When FeNi5 intermetallic (P-62m, hexagonal) is calculated with PBEsol+DMFT, the largest local d moment surviving at long times in the paramagnet is 2.517 Bohr magnetons and the maximum instantaneous local moment of a d shell is 2.751 Bohr magnetons.
When MgTiF6 (P-31c) (+3% uniaxial strain along [0001]) is calculated with r²SCAN, the strain-induced change in total energy is 3.094 meV/atom and the uniaxial normal stress (compression negative) is 3.118 GPa.
We ran HSE on LaAgOSe (P4/nmm) and found that its theoretical Eg^dir is 2.311 eV.
We ran TM on HgSbAs (P3m1, trigonal) (remark: doubtful) and found that its average electron speed at the Fermi level is 8.332 10⁵ m/s.